Calculations on In2CCl2 [P-3m1] with DFT-HSE06 yield a volume of 21.4 Å³ per atom.
Calculations on NbV3C4 [Pmmm] with HISS yield a density of states within about 0.2 eV of the Fermi level of 0.360 states/eV per atom.
With DFT-r2SCAN, we obtain for Sr2Ag2MgO2Se2 [I4/mmm] a formation energy of -1.87 eV per atom.
With PET-MAD-S 1.6 (machine-learned potential), we obtain for Hf2Al [P63/mmc] a lowest optical phonon at the zone centre (negative if imaginary) of 88.18 cm⁻¹.
With OFR2, we obtain for rocksalt CaTe [Fm-3m] (ε_biax = +3% in the (110) plane) an energy relative to the unstrained cell of 13.18 meV/atom and a mean in-plane stress, positive in tension of 2.298 GPa.
Calculations on ZrCuSi2 [P4/nmm] with DFT-HSE06 (remark: without LO-TO splitting) yield a highest zone-center phonon of 357 cm⁻¹.
With DFT (LDA), we obtain for LiCdCl3 [Pm-3m] a volume of 25.8 Å³ per atom.
Calculations on Rb2Ag2TiSe4 [C222] (same cell size and shape as K2Ag2TiSe4) with DD-r2SCANH+SOC yield a calculated band gap of 2.61 eV.
Calculations on PdPt2Al3 [P4/mmm] with DFT-r2SCAN yield a volume of 14.3 Å³ per atom.
Calculations on kesterite Ag2ZnSnTe4 with DFT-PBEsol yield a lowest optical phonon at the zone centre (negative if imaginary) of 30.12 cm⁻¹.
With PET-MAD-S 1.6 (machine-learned potential), we obtain for SrLaCuIn [F-43m] a lowest optical phonon at the zone centre (negative if imaginary) of 28.28 cm⁻¹.
With GFN1-xTB (tight binding), we obtain for BAl3P3As [Pmm2] a volume of 19.0 Å³ per atom.